DFT results

* MgZn4Se3Te2 (R3m): DFT-HSE06 lowest optical-branch frequency at the BZ center (negative for an imaginary mode) 28.89 1/cm
* Au2K3RbSb2 (Pm): DFT-PBEsol average of the 2 shortest interatomic distances from the Au site 2.648 angstrom
* HfMo2PtS8 (C2/m): DFT-PBEsol formation energy per atom -0.72 eV/atom
* Ti2CGe MAX phase (P63/mmc), +0.5% biaxial strain in the (10-10) plane: DFT-PBEsol resistivity ρ at 300 K 16.4 μΩ-cm [experiment: unstrained Ti2CGe (211 MAX phase, P63/mmc): resistivity = 30 μΩ cm (300 K)]
* GeO8TiZr2 (I-4): DFT-PBEsol formation energy per atom -2.99 eV/atom
* CdPtRh2 (Cmmm): DFT (LDA) calculated electronic band gap 0.00 eV
* Ge2NiYZn (I-4m2): DFT-HSE06 atomic volume 16.8 A^3/atom
* As2BaCoRu (I-4m2): MACE-MPA-0 (machine-learned potential) atomic volume 21.3 A^3/atom